- Sr10Bi4O3 in I4/mmm: r²SCAN density of electronic states g(E) within roughly 0.4 eV on either side of the Fermi level 0.424 states/eV per atom
- Tl2TiFCl4 in P4/mmm, neutral Cl vacancy, 32-atom cell: PBEsol density of electronic states g(E) within roughly 0.4 eV on either side of the Fermi level 0.394 states/eV per atom, spin polarisation in the vicinity of the Fermi level 98.44 %, net magnetic moment of the simulation cell (spin only) 5 μB, largest on-site spin moment 0.909 μB
- titanium tungsten carbide (Ti2WC2) in R3m: HSE06 density of electronic states g(E) within roughly 0.4 eV on either side of the Fermi level 0.185 states/eV per atom, Hill-averaged shear modulus G_H 140.2 GPa, aggregate Young's modulus Y (VRH) 358.0 GPa, elastic stiffness constant C11 455.2 GPa, elastic stiffness constant C12 202.4 GPa, elastic stiffness constant C13 142.2 GPa
- Hf2CSb in P6_3/mmc, neutral C vacancy, 32-atom cell: rev-vdW-DF2 density of electronic states g(E) within roughly 0.4 eV on either side of the Fermi level 0.489 states/eV per atom
- L21 NbRu2Al: r2SCAN+rVV10+SOC density of electronic states g(E) within roughly 0.4 eV on either side of the Fermi level 0.072 states/eV per atom
- Sr3CaAl8 in Cm, Eu substituting for Sr (next to 12 Al, 1 Ca and 3 Sr), 1 in 9: HSE06 density of electronic states g(E) within roughly 0.4 eV on either side of the Fermi level 0.425 states/eV per atom, spin polarisation in the vicinity of the Fermi level 0.87 %, net magnetic moment of the simulation cell (spin only) 7.208 μB, largest on-site spin moment 7.022 μB
- Fe3Sn in P63/mmc, Ru substituting for Sn, 1 in 6: r²SCAN density of electronic states g(E) within roughly 0.4 eV on either side of the Fermi level 0.721 states/eV per atom, spin polarisation in the vicinity of the Fermi level -28.14 %, net magnetic moment of the simulation cell (spin only) 44.07 μB, largest on-site spin moment 2.578 μB
- intermetallic Ti3Ir2Ga3 in P-62m, neutral Ti-on-Ir antisite defect, 24-atom cell: r²SCAN density of electronic states g(E) within roughly 0.4 eV on either side of the Fermi level 0.641 states/eV per atom
- Mg2Pd3Sn3 in P63/mcm: r²SCAN density of electronic states g(E) within roughly 0.4 eV on either side of the Fermi level 0.331 states/eV per atom
- Au15AgIn4 in P4/mmm, neutral In vacancy (site 2 of 2), 40-atom cell: AM05 density of electronic states g(E) within roughly 0.4 eV on either side of the Fermi level 0.328 states/eV per atom
- intermetallic YPd9In2 in P4/mmm: r2SCAN+SOC density of electronic states g(E) within roughly 0.4 eV on either side of the Fermi level 0.649 states/eV per atom
- WV3SeTe7 in R3m, neutral vanadium vacancy (site 2 of 3), 36-atom cell: r2SCAN+rVV10 (remark: doubtful: the cells may differ in a second way, such as a distortion that only some of them made, so their differences needn't come from the stated change) density of electronic states g(E) within roughly 0.4 eV on either side of the Fermi level 0.337 states/eV per atom, spin polarisation in the vicinity of the Fermi level 32.67 %, net magnetic moment of the simulation cell (spin only) 7.787 μB
- MgRuO4 in Pnc2: HSE06 density of electronic states g(E) within roughly 0.4 eV on either side of the Fermi level 0.232 states/eV per atom
- intermetallic TiNb3Mo4 in Pmmm: vdW-DF2 density of electronic states g(E) within roughly 0.4 eV on either side of the Fermi level 1.090 states/eV per atom, Hill-averaged shear modulus G_H 49.27 GPa, aggregate Young's modulus Y (VRH) 135.6 GPa, ν_VRH 0.376
- A15 Mo3Ge, In on the Ge site, 1 in 8: PBEsol (remark: doubtful: the average over energy may be far from the value at the Fermi level itself, and can even change the other way) density of electronic states g(E) within roughly 0.4 eV on either side of the Fermi level 0.508 states/eV per atom
- intermetallic Ti6Ir5 in Cmmm, neutral interstitial Ir, 33-atom cell: r2SCAN+SOC density of electronic states g(E) within roughly 0.4 eV on either side of the Fermi level 0.775 states/eV per atom
- TiPo in P6_3/mmc, (11-20)-oriented surface, 5.6 Å film: r²SCAN density of electronic states g(E) within roughly 0.4 eV on either side of the Fermi level 0.998 states/eV per atom
- TaW3S4Se4 in Pm, Nb on the W site (site 3 of 3), 1 in 6: r2SCAN+rVV10 density of electronic states g(E) within roughly 0.4 eV on either side of the Fermi level 0.386 states/eV per atom
- intermetallic Co5Al6 in C2/m, Pt on the Co site (14-fold site), 1 in 15: HSE06 density of electronic states g(E) within roughly 0.4 eV on either side of the Fermi level 0.255 states/eV per atom
- intermetallic ThZn4 in I4/mmm, Al on the Zn site (4-fold site), 1 in 20: r²SCAN density of electronic states g(E) within roughly 0.4 eV on either side of the Fermi level 0.466 states/eV per atom
- intermetallic Ru2ZnAl3 in P4/mmm, Li on the Zn site, 1 in 4: AM05 (remark: doubtful) density of electronic states g(E) within roughly 0.4 eV on either side of the Fermi level 0.361 states/eV per atom
- intermetallic Ta2WAl in P4/mmm: LAK density of electronic states g(E) within roughly 0.4 eV on either side of the Fermi level 0.476 states/eV per atom
- intermetallic BaSrAu4 in P6/mmm: r2SCAN+D4 density of electronic states g(E) within roughly 0.4 eV on either side of the Fermi level 0.332 states/eV per atom
- Mo2AlN in P63/mmc: r²SCAN density of electronic states g(E) within roughly 0.4 eV on either side of the Fermi level 0.603 states/eV per atom
- magnesium chromium sulfide (MgCr5S8) in I-4m2, neutral interstitial Mg, 28-atom cell: HSE06 density of electronic states g(E) within roughly 0.4 eV on either side of the Fermi level 0.049 states/eV per atom, spin polarisation in the vicinity of the Fermi level 99.21 %, net magnetic moment of the simulation cell (spin only) 34 μB, largest on-site spin moment 3.624 μB
- intermetallic Sc2MoGa5 in I4mm, neutral Mo vacancy, 32-atom cell: r²SCAN density of electronic states g(E) within roughly 0.4 eV on either side of the Fermi level 0.399 states/eV per atom
- CuAl2-type FeSn2, Na on the Fe site, 1 in 8: HISS (remark: not the ground state) density of electronic states g(E) within roughly 0.4 eV on either side of the Fermi level 0.327 states/eV per atom, spin polarisation in the vicinity of the Fermi level -3.14 %, net magnetic moment of the simulation cell (spin only) 18.25 μB, largest on-site spin moment 3.187 μB
- intermetallic TaZn2Ga4 in I4/mmm: r2SCAN+SOC density of electronic states g(E) within roughly 0.4 eV on either side of the Fermi level 0.342 states/eV per atom
- intermetallic Ta4W4Mo3 in C2/m: PBEsol density of electronic states g(E) within roughly 0.4 eV on either side of the Fermi level 0.525 states/eV per atom, Hill-averaged shear modulus G_H 110.0 GPa, aggregate Young's modulus Y (VRH) 290.7 GPa, ν_VRH 0.321, isotropic aggregate V_P 5.059 km s⁻¹, polycrystalline transverse sound velocity 2.597 km s⁻¹
- MgNi2AuN in P4/mmm: PBEsol density of electronic states g(E) within roughly 0.4 eV on either side of the Fermi level 0.668 states/eV per atom, Hill-averaged shear modulus G_H 58.52 GPa, aggregate Young's modulus Y (VRH) 157.6 GPa, elastic stiffness constant C11 282.8 GPa, elastic stiffness constant C12 184.4 GPa, elastic stiffness constant C13 94.98 GPa
- Na in Im-3m: LDA (remark: doubtful: the k-mesh, or the interpolation on it, may be too coarse) density of electronic states g(E) within roughly 0.4 eV on either side of the Fermi level 0.510 states/eV per atom
- manganese zinc carbide (Mn3ZnC) in Pm-3m: PBEsol density of electronic states g(E) within roughly 0.4 eV on either side of the Fermi level 0.916 states/eV per atom, spin polarisation in the vicinity of the Fermi level -23.17 %, largest on-site spin moment 1.700 μB [experiment: ordered moment 1.6 μB (cubic, for Mn, ferromagnetic cubic phase, between 233 K and 380 K)]